Calculated properties

Ge(111):H with one H on every top-layer Ge atom, after uptake of 2.4 HCl per nm², A = 1.25 nm² per surface cell | r2SCAN+rVV10 (remark: a rebuilt layer, which a real surface needn't reach; from a provisional projection) | ICOHP_avg,before of retained Ge–Ge back bonds for surface Ge that ends up bonded to 1 added Cl: -5.29 eV | post-modification mean ICOHP of surviving Ge-Ge back bonds at surface Ge bonded to 1 added Cl: -5.35 eV